DFT results

We ran transition-state theory on r2SCAN+rVV10 on the reaction PH3 → PH2* + H* on amorphous Al2O3 with 7.2 OH per nm² (1.11 nm² cell, gas at 10 Pa) (remark: this method missed its lab check on sticking probabilities; includes a surface proton's move; one patch of a glass that a learned potential made; the slab has a lower form; with estimated vibrations) and found that its base-10 logarithm of the Arrhenius A factor for reaction from the adsorbed precursor state in s⁻¹ at 250 °C is 12.3 and its common logarithm of the forward reaction rate coefficient (per second, from the adsorbed state) at 250 °C is -10.1.
When wurtzite-type Al₀.₆₇Sc₀.₃₃N with lanthanum substituted on 16.7% of the cation sites ((0001) film, equibiaxial strain +1%, one SQS realization (Al₂₄Sc₁₆La₈N₄₈), single polarization domain) is calculated with r2SCAN+rVV10 (remark: not checked against measurements), the elastic stiffness C11 is 205 GPa, the elastic stiffness C12 is 122 GPa, the elastic stiffness C13 is 113 GPa, the elastic stiffness C33 is 188 GPa and the elastic stiffness C44 is 76 GPa.
When an O atom (bonded to 2 In and 2 Zn at 1.91 to 2.16 Å) in amorphous In-Ga-Zn oxide (In:Ga:Zn = 4:2:3) (defect-free, quenched sample 4) is calculated with r2SCAN meta-GGA (remark: such values missed their lab check; a learned potential made the glass), the NQCC C_Q for ¹⁷O is -1.66 MHz and the asymmetry parameter of the nuclear quadrupole interaction is 0.56.
We ran HSE06 hybrid DFT on Zr interstitial within a freestanding 1T-ZrS₂ monolayer (remark: depends on the cell's size; the same atoms are lower as another defect; not checked against measurements) and found that its charge-neutral formation energy, hcp Zr reference is 0.89 eV, its energy of formation when neutral, zirconium-rich environment is 0.89 eV and its energy of formation when neutral, sulfur-rich environment is 6.19 eV.
We ran transition-state theory on r2SCAN+rVV10 on tricarbonyl(trimethylenemethane)ruthenium adsorbed on a full inhibitor layer of acetylacetone (enol) (bound by Hacac → C5H7O2* + ½ H2; 2.7 per nm²) on clean Cu(111) (1.48 nm² periodic slab, gas held at 10 Pa) (remark: not checked against measurements; it binds more strongly between the inhibitors; rates may be too high at low temperature; with estimated vibrations) and found that its log10 of the equilibrium site occupancy (fraction of sites) by the intact molecule at 250 °C, neglecting reactions is -10.6.
When a free-standing (011) film of 8 cation layers cut from monoclinic (P21/c) Hf0.5Zr0.5O2 (Hf and Zr in alternate planes, with 3 × (O replaced by 2 F) on each face per 38 Å² cell) is calculated with one-shot HSE06 on r2SCAN+rVV10 orbitals and geometries (remark: not checked against measurements; the k-mesh can miss a band edge), the ionization energy of the surface with the higher vacuum level is 10.58 eV, the ionization potential (IP) at the face with the lower vacuum level is 10.52 eV, the EEA on the high-vacuum-level side of the film is 4.80 eV, the electron affinity Eea of the termination with the lower vacuum energy is 4.74 eV and the theoretical Eg (counting any surface states) is 5.8 eV.
We ran PBE0-D3(BJ)//ωB97X-D3(BJ) on the gas-phase dissociative ionization e⁻ + RhF2 → RhF + F⁺ + 2 e⁻ (remark: not checked against measurements) and found that its minimum energy thermochemically required for the reaction at 0 K is 21.83 eV.
We ran RPBE//rev-vdW-DF2 on the BCl/Ir(111) adsorption system (remark: the same calculation in rev-vdW-DF2 missed its lab check) and found that its ΔEf (vs. BH₃(g), HCl(g), H₂(g)) is -2.51 eV.
When a Br atom (bonded to Br, and to N of the surface; accepting an H bond from N) of intact adsorbed Br2 on β-Si₃N₄(0001) slab terminated by 6.0 NH₂ and 6.0 NH per square nanometer of surface (adsorbed at a surface density of 0.67 × 10¹⁴ per cm²) is calculated with HSE06 ΔSCF on r2SCAN+rVV10 geometries (remark: not checked against measurements; less sure, as electrons probably drifted into a level that the hole pulls down), the chemical shift ΔEb of the bromine 3d5/2 binding energy relative to bromine bonded to bromine in Br₂ vapour is -3.45 eV.
When V(Al) in Al [Fm3̄m] (at the energy minimum of the migration path) is calculated with DFT (PBEsol) (remark: this method missed its lab check), the isotropic elastic dipole (positive for lattice expansion) is -2.5 eV.
When a Ga atom (bonded to 4 O at 1.83 to 1.91 Å) in amorphous In-Ga-Zn oxide (In:Ga:Zn = 2:2:1) (defect-free, quenched sample 1) is calculated with HSE06 on r2SCAN geometries (remark: such values missed their lab check; a learned potential made the glass), the gallium-71 quadrupolar coupling C_Q is 16.2 MHz.
We ran DD-PBE0 on N on O's site in amorphous In-Ga-Zn oxide (In:Ga:Zn = 5:1:3) (at an O site originally bonded to Ga at 1.85 Å, Zn at 1.94 Å, Zn at 1.95 Å) (remark: a learned potential made the glass; not checked against measurements, and a related check on crystals missed; a single hole may be bound too weakly; one site in one model) and found that its (1+/0) charge transition level below the CBM is 1.09 eV, its (0/1-) charge transition level below the CBM is 1.06 eV, its (1+/0) charge transition level above the VBM is 1.88 eV and its (0/1-) charge transition level above the VBM is 1.90 eV.
We ran scalar-relativistic r2SCAN on a neutral Pd atom interacting with a neutral Au atom in vacuum (for the lowest-energy unrestricted determinant found) and found that its net number of unpaired electrons at 0.4 Å is 3, its net number of unpaired electrons at 0.6 Å is 1, its net number of unpaired electrons at 0.7 Å is 1, its net number of unpaired electrons at 0.8 Å is 1, its net number of unpaired electrons at 0.9 Å is 1 and its net number of unpaired electrons at 1 Å is 1.
When the gas-phase dissociative electron attachment e⁻ + BCl(NEtMe) → BCl + NEtMe⁻ is calculated with B2GP-PLYP-D3(BJ)//ωB97X-D3(BJ) (remark: not checked against measurements), the minimum energy thermochemically required for the reaction at 0 K is 3.19 eV.
We ran unimolecular rate theory on PBE0-D3(BJ) on gaseous Al(C2H5)3 (N₂ bath gas at 100 Pa, reactant at 10 Pa) (remark: the same calculation in ωB97M-V missed its lab check on main-group rates) and found that its decadic logarithm of the overall unimolecular decomposition rate by single-step reactions, in s⁻¹, at 100 °C is -4.6, its decadic logarithm of the overall unimolecular decomposition rate by single-step reactions, in s⁻¹, at 200 °C is -0.8, its decadic logarithm of the overall unimolecular decomposition rate by single-step reactions, in s⁻¹, at 300 °C is 1.6, its decadic logarithm of the overall unimolecular decomposition rate by single-step reactions, in s⁻¹, at 400 °C is 3.3 and its temperature at which the overall one-step unimolecular dissociation rate reaches 0.01 s⁻¹ is 165 °C.
When the reaction HfCl4 → HfCl3* + Cl* on a-SiO₂ surface terminated by 4.1 Si-CH₃ nm⁻² (surface cell area 1.45 nm²) is calculated with ωB97M-V//r2SCAN+rVV10 (remark: not checked against measurements; may include the release of crowding strain; one patch of a glass that a learned potential made; the slab may have a lower form), the reaction energy with the products still adsorbed, referenced to the separated reactants is -1.42 eV.
When gaseous MnH(CO)2 (name: dicarbonylhydridomanganese) is calculated with r2SCAN-D4//ωB97X-D3(BJ) (remark: a ground state's spin is unsure), the quintet-to-triplet electronic energy change is -0.08 eV.
We ran r2SCAN meta-GGA on an O atom (bonded to 2 Al at 1.78 to 1.80 Å and 1 Ti at 2.03 Å; 3.0 Å from the defect's centre; 2.1 Å into the amorphous Al2O3 from the electrode's outer plane) at an N vacancy (in the electrode's outer plane) in a stack of TiN(001)/a-Al₂O₃/TiN(001) stack with 5.2 extra O atoms per nm² (remark: one small model of the interface; the stack has a lower, rebuilt form; includes a wider rearrangement of the stack; atoms move off their sites) and found that its Bader charge on O in the ground state is -1.60 e and its core-hole-induced increase in on-site electron occupation for bands within about 1 eV of EF is 0.00.
When a surface O atom (bonded to 3 Ti, and to B of the adsorbate; level with the adsorbate-free surface's top heavy atom) beside intact adsorbed BF3 on (111) surface of TiN with a full oxygen overlayer where the next nitrogen layer would lie and hydrogen on every third oxygen atom (adsorbed at a surface density of 1.08 × 10¹⁴ per cm²) is calculated with r2SCAN+rVV10 (remark: an idealized termination), the min. O-Ti bond distance is 2.09 angstrom, the largest bonded O–Ti distance is 2.10 angstrom and the O–B(ads) bond length is 1.52 angstrom.
When Mg-substituted rutile TiO₂ (8-f.u. supercell, 1 Mg_Ti, 1 oxygen vacancy) (lowest-energy configuration found, (101) film coherently strained to SnO₂, space group P1, ideal rutile axes) is calculated with PBEsol on r2SCAN+rVV10 geometries (remark: this method missed its lab check; for one orientation of the dopants), the clamped-ion permittivity ε∞,a is 5.67, the ion-clamped dielectric constant along b is 5.62 and the high-frequency relative permittivity parallel to the c axis is 6.64.
We ran HSE06-D3(BJ)//r2SCAN+rVV10 on the reaction NH3(g) → NH2* + H* (dissociative adsorption) at facing atoms of two dimer rows (bare Si and bare Si) on adsorbate-free Si(001)-(2 × 1) (cell area 2.36 nm²) (remark: its k-points omit Γ, so the gap may be too wide) and found that its theoretical band gap of the thin slab before the reaction step (surface states included) is 0.94 eV, its ε_HOMO of the starting slab relative to the vacuum level is -5.49 eV and its energy of the slab's lowest unoccupied state relative to the vacuum level before reaction is -4.55 eV.
We ran HSE06 on r2SCAN geometries on an In atom (bonded to 5 O; 3.75 Å from the defect) at an O vacancy (charge +2; the missing O was bonded to 1 In and 3 Zn; nearest metals Zn at 2.2 Å, In at 2.3 Å, Zn at 2.5 Å, Zn at 2.5 Å and Zn at 3.4 Å) in In-Ga-Zn oxide (amorphous, 3:1:2 metal atomic ratio) (remark: such values missed their lab check, which had only other elements; a learned potential made the glass) and found that its nuclear quadrupole interaction constant C_Q(¹¹⁵In) is 246 MHz.
We ran optB88-vdW//rev-vdW-DF2 on the formation of 2 O* from surface-bound O₂ on the (0001) facet of Ru with C₂H₅ already adsorbed at an areal density of 2.9 nm⁻² (supercell area of 1.02 nm²) (remark: not checked against measurements; an adsorbed state may be short-lived; it may split as it lands; the search may have missed a lower arrangement of the layer) and found that its ΔE_rxn (species adsorbed separately) is -3.78 eV.
When Te-substituted Pca2₁ HfO₂, 3.12% of cation sites (relaxed lattice parameters and positions (zero stress), one Hf₃₁TeO₆₄ SQS, no configurational averaging) is calculated with r2SCAN+rVV10, the Q_Bader(Te), mean is 2.49 e, the Q_Bader(Hf), mean is 2.73 e and the Q_Bader(O), mean is -1.36 e.